At the r2SCAN level, W$_4$Ni$_2$Rh$_3$Ir$_7$ (#6) shows an energy of formation of -0.3 eV per atom. At the r2SCAN level, BeV$_2$O$_6$ (#142) shows an energy of formation of -2.6 eV per atom. At the r2SCAN level, CsYO$_2$ (#194) shows an energy of formation of -2.9 eV per atom. At the r2SCAN level, Hf$_2$Ta$_6$N$_9$ (#187) shows an energy of formation of -1.3 eV per atom. At the r2SCAN level, NaBiS2 (R-3m) shows an energy of formation of -0.9 eV per atom. According to HSE06, Ca3AgAlAs2Se2 (Cc) has an energy of formation of -1.2 eV per atom. According to r2SCAN, Ga$_{14}$O$_{20}$S (#2) has an energy of formation of -2.0 eV per atom. At the r2SCAN level, Zr4Tc7Ge6 (Im-3m) shows an energy of formation of -0.5 eV per atom.